Calculations on Y2GaAg (Fm-3m, No. 225) with optPBE-vdW yield a volume of 23.8 Å³ per atom.

With PBEsol, we obtain for RbCsBr2 (R-3m, No. 166) a volume of 43.3 Å³ per atom.

With HSE12s, we obtain for Sc2NiAg (P4/mmm) a volume of 18.0 Å³ per atom.

Calculations on Mg3Hf2TiIr3Ga3 (Imm2, No. 44) with r2SCAN yield a volume of 15.8 Å³ per atom.